1. silicon nitride cluster model Si(NH2)(OH)2-N(SiH3)2 at the first transition state of its NH3-facilitated Si–N hydrolysis in water, 3 further explicit waters, etchant at 1 mol/L, associative path; at this point: Si-O forms and H transfer: ωB97M-V/SMD//B3LYP-D4 Si-N Wiberg bond order (bond to the leaving group) 0.68, IAO partial charge of the central Si 1.77 e, IAO partial charge of the leaving nitrogen atom -1.33 e, Wiberg bond index of the forming Si–O bond 0.42